| crystal | case | functional | remark | result |
|---|---|---|---|---|
| amorphous In-Ga-Zn oxide (In:Ga:Zn = 1:3:2) | O atom (neighbours Ga at 1.81 Å (which has 4 O), Ga at 1.82 Å (4 O); 3.42 Å from the defect) at an O vacancy holding one H (charge -1; as H on metal; the missing O was bonded to 1 In, 1 Ga and 1 Zn; nearest metals Zn at 1.5 Å, Ga at 1.6 Å, In at 2.4 Å, Ga at 3.1 Å and Zn at 3.3 Å) | r²SCAN | not checked against measurements; a learned potential made the glass; the structure isn't a minimum in HSE06; metals trap two of the electrons, and in HSE06 such forms are almost never as stable as charge +1; without the cell's charged background, about 0.2 eV higher per unit of positive charge; with the core hole its sign may differ | initial-state O 1s core-level binding energy shift relative to the O average in the defect-free film -0.78 eV; initial-state contribution to the O 1s binding energy shift, referenced to the same atom with no defect present -0.35 eV |
| InGaZnO4 quenched into the amorphous state at 3 K ps⁻¹ | O atom (bonded to 3 In; 2.21 Å from the defect) at interstitial H (charge +1; as a hydroxyl; nearest metals Zn at 2.4 Å, In at 2.6 Å, In at 2.7 Å, In at 2.8 Å and In at 2.8 Å) | r²SCAN | not checked against measurements; a learned potential made the glass; without the cell's charged background, about 0.2 eV higher per unit of positive charge; with the core hole its sign may differ | initial-state O 1s core-level binding energy shift relative to the O average in the defect-free film -0.53 eV; initial-state contribution to the O 1s binding energy shift, referenced to the same atom with no defect present -0.02 eV |
| amorphous In-Ga-Zn oxide (In:Ga:Zn = 2:3:1) | O atom (bonded to 2 In and 1 Ga; 3.15 Å from the defect) at an O vacancy (charge 0; the missing O was bonded to 1 In and 2 Ga; nearest metals In at 1.4 Å, Ga at 2.0 Å, Ga at 2.5 Å, Zn at 3.5 Å and Ga at 3.5 Å) | r²SCAN | not checked against measurements; a learned potential made the glass; with the core hole its sign may differ | initial-state O 1s core-level binding energy shift relative to the O average in the defect-free film -0.11 eV; initial-state contribution to the O 1s binding energy shift, referenced to the same atom with no defect present -0.11 eV |
| non-crystalline Ga2O3 | O atom (bonded to 3 Ga; 3.44 Å from the defect) at an O vacancy (charge +2; the missing O was bonded to 3 Ga; nearest metals Ga at 2.1 Å, Ga at 2.1 Å, Ga at 2.3 Å, Ga at 2.7 Å and Ga at 3.1 Å) | r²SCAN | not checked against measurements; a learned potential made the glass; without the cell's charged background, about 0.2 eV higher per unit of positive charge; with the core hole its sign may differ | initial-state O 1s core-level binding energy shift relative to the O average in the defect-free film 0.29 eV; initial-state contribution to the O 1s binding energy shift, referenced to the same atom with no defect present -0.09 eV |
| amorphous mixed oxide of indium, gallium and zinc in the atomic proportions 1:1:4 | O atom (bonded to 1 In, 1 Ga and 2 Zn; 3.19 Å from the defect) at interstitial H (charge -1; as H on metal; nearest metals Zn at 1.7 Å, Zn at 1.7 Å, In at 2.8 Å, Ga at 3.0 Å and Zn at 3.4 Å) | r²SCAN | not checked against measurements; a learned potential made the glass; usually not the lowest form at this charge; without the cell's charged background, about 0.2 eV higher per unit of positive charge; with the core hole its sign may differ | initial-state O 1s core-level binding energy shift relative to the O average in the defect-free film 0.71 eV; initial-state contribution to the O 1s binding energy shift, referenced to the same atom with no defect present -0.03 eV |
| amorphous In-Ga oxide (In:Ga = 1:5) | O atom (bonded to 2 In and 2 Ga; 3.83 Å from the defect) at interstitial H (charge +1; as a hydroxyl; nearest metals Ga at 2.3 Å, Ga at 2.4 Å, Ga at 2.5 Å, In at 3.1 Å and In at 3.2 Å) | r²SCAN | not checked against measurements; a learned potential made the glass; without the cell's charged background, about 0.2 eV higher per unit of positive charge; with the core hole its sign may differ | initial-state O 1s core-level binding energy shift relative to the O average in the defect-free film 0.15 eV; initial-state contribution to the O 1s binding energy shift, referenced to the same atom with no defect present 0.17 eV |
| amorphous mixed oxide of indium, gallium and zinc in the atomic proportions 2:2:1 | O atom (neighbours In at 2.02 Å (which has 5 O), In at 2.06 Å (5 O), In at 2.32 Å (6 O)), melt-quench model no. 3, without defects | r²SCAN | not checked against measurements; a learned potential made the glass | initial-state O 1s core-level binding energy shift relative to the O average in the defect-free film 0.00 eV |
| non-crystalline Ga-Zn oxide of metal composition Ga:Zn = 1:2 | O atom (bonded to 2 Ga and 1 Zn; 3.17 Å from the defect) at interstitial H (charge +1; as a hydroxyl; nearest metals Zn at 2.3 Å, Zn at 2.4 Å, Ga at 2.5 Å, Zn at 2.5 Å and Zn at 2.6 Å) | r²SCAN | not checked against measurements; a learned potential made the glass; without the cell's charged background, about 0.2 eV higher per unit of positive charge; with the core hole its sign may differ | initial-state O 1s core-level binding energy shift relative to the O average in the defect-free film 0.45 eV; initial-state contribution to the O 1s binding energy shift, referenced to the same atom with no defect present 0.07 eV |
| amorphous mixed oxide of indium, gallium and zinc in the atomic proportions 3:2:1 | O atom (bonded to 3 In; to 4 In without the defect; 2.91 Å from the defect) at interstitial H (charge -1; as a hydroxyl; nearest metals Ga at 2.3 Å, Zn at 2.5 Å, Ga at 2.6 Å, In at 2.8 Å and In at 2.8 Å) | r²SCAN | not checked against measurements; a learned potential made the glass; metals trap two of the electrons, and in HSE06 such forms are almost never as stable as charge +1; includes a lasting rearrangement of the glass; without the cell's charged background, about 0.2 eV higher per unit of positive charge; with the core hole its sign may differ | initial-state O 1s core-level binding energy shift relative to the O average in the defect-free film -0.48 eV; initial-state contribution to the O 1s binding energy shift, referenced to the same atom with no defect present -0.34 eV |
| amorphous mixed oxide of indium, gallium and zinc in the atomic proportions 2:1:2 | O atom (bonded to 1 In, 1 Ga and 1 Zn; 2.68 Å from the defect) at an O vacancy holding one H (charge +1; as H on metal; the missing O was bonded to 3 In and 1 Zn; nearest metals Zn at 1.8 Å, In at 2.2 Å, In at 2.4 Å, In at 2.6 Å and In at 3.2 Å) | r²SCAN | not checked against measurements; a learned potential made the glass; without the cell's charged background, about 0.2 eV higher per unit of positive charge; with the core hole its sign may differ | initial-state O 1s core-level binding energy shift relative to the O average in the defect-free film -0.26 eV; initial-state contribution to the O 1s binding energy shift, referenced to the same atom with no defect present -0.04 eV |
| amorphous mixed oxide of indium, gallium and zinc in the atomic proportions 4:1:1 | O atom (bonded to 2 In and 2 Ga; 2.90 Å from the defect) at an O vacancy holding one H (charge -1; as H on metal; the missing O was bonded to 2 In and 2 Ga; nearest metals Ga at 1.8 Å, Ga at 2.2 Å, In at 2.3 Å, In at 2.3 Å and Ga at 3.4 Å) | r²SCAN | not checked against measurements; a learned potential made the glass; the structure isn't a minimum in HSE06; it may ionize in a larger cell; metals trap two of the electrons, and in HSE06 such forms are almost never as stable as charge +1; without the cell's charged background, about 0.2 eV higher per unit of positive charge; with the core hole its sign may differ | initial-state O 1s core-level binding energy shift relative to the O average in the defect-free film 0.48 eV; initial-state contribution to the O 1s binding energy shift, referenced to the same atom with no defect present -0.21 eV |
| amorphous In-Zn oxide (In:Zn = 5:1) | O atom (bonded to 4 In; to 3 In without the defect; 2.99 Å from the defect) at interstitial H (charge -1; as a hydroxyl; nearest metals In at 2.4 Å, In at 2.6 Å, In at 2.6 Å, In at 2.9 Å and In at 3.0 Å) | r²SCAN | not checked against measurements; a learned potential made the glass; it may ionize in a larger cell; metals trap two of the electrons, and in HSE06 such forms are almost never as stable as charge +1; includes a lasting rearrangement of the glass; without the cell's charged background, about 0.2 eV higher per unit of positive charge; with the core hole its sign may differ | initial-state O 1s core-level binding energy shift relative to the O average in the defect-free film 0.72 eV; initial-state contribution to the O 1s binding energy shift, referenced to the same atom with no defect present 0.96 eV |